Calculated properties

Formula; Space group; Theory; Lightness (L*); CIE a*; Color parameter b*; C*
PtPd3As2; Cmc21; r²SCAN; 79; 1; 1; 2
Rb; I41/amd; r²SCAN; 93; -1; 7; 7
Ga4AuPd3Ba2; P-4m2; r²SCAN; 86; -5; 11; 12
Sr2SnSb4; P-4m2; r2SCAN+rVV10; 64; 8; -13; 15
Hf2Pd4Cu3; C2/m; r²SCAN; 76; 3; -1; 3
Zn3Pt4Ta; P4/mmm; r²SCAN; 81; 0.00; 4; 4
Cu4P; I-42m; r²SCAN; 79; -5; 0.00; 5
Ag6LaBa2; P6/mmm; r²SCAN; 80; -3; 7; 8
MnPtZn2; I4/mmm; r²SCAN; 81; -1; -3; 3
C14 Os2La; -; r²SCAN; 83; 1; 4; 4
GaIrSc2; P4/mmm; r²SCAN; 77; 2; 7; 7
InLi8O6; R-3; r²SCAN; 23; -15; -3; 15